DFT results

Calculations on an ultrathin sheet of SnGeTe3Se with MACE-MPA-0 (machine-learned potential) yield a mixing energy relative to isostructural SnGeSe4 and SnGeTe4 sheets of 11.82 meV/atom.